First-principles data

Crystal; Symmetry; Case; Functional; Result; measured
SnSi3O8; C2/m; -; HSEsol; calculated direct gap E_g,dir 4.932 eV; -
wurtzite gallium phosphide; P63mc; +1.6% biaxial strain in the (10-10) plane, other dimensions held; PBE; "harmonic average of the effective mass of holes over crystal directions 0.221 m0; energy difference ΔE with respect to the unstrained lattice 5.733 meV/atom; average in-plane stress (tensile positive) 2.854 GPa"; unstrained GaP (F-43m): hole mass 0.6 m_e (weighted average)
ordered Ge0.5Si0.5C; P-4m2; -0.75% biaxial strain in the (001) plane; PBE; static dielectric constant 10.7; -
zincblende cadmium selenide; F-43m; at 4 GPa; PBE; calculated direct gap E_g,dir 0.649 eV; CdSe (zincblende, F-43m) at ambient pressure: band gap 1.7 eV (300 K)
BiPd2La2; P4/mbm; -; PET-MAD-S 1.6 (machine-learned potential); "isotropic shear modulus μ (Hill approximation) 24.63 GPa; E_VRH 65.39 GPa; elastic constant C11 95.95 GPa; elastic constant C12 43.07 GPa; elastic constant C13 46.74 GPa; elastic constant C33 105.6 GPa"; -
MoFe; Pm-3m; -; vdW-DF-cx; compression modulus 244 GPa; -
SnZrS4; -; 2D sheet; HSE06; conduction band minimum below the vacuum level 5.95 eV; -
NbSeTe; -; 2D sheet, on the lattice of ReSeTe; HSE06; calculated band gap E_g 0.00 eV; -